When vanadium (V, which isn't a vacancy) on Ti's site in rutile TiO2 [P42/mnm] (charge -1, spin 1, about D2h symmetry, nucleus: Ti with 6 O at 1.92 to 2.02 Å, 3.54 Å from the atom with the most spin, mean of 4 alike) is calculated with PBEsol on HSE06 geometries (remark: hardly checked against measurements for such a metal), the ⁴⁷Ti isotropic hyperfine coupling constant is -0.52 MHz and the axial component of the ⁴⁷Ti hyperfine tensor, (A∥ − a_iso)/2 is -0.32 MHz.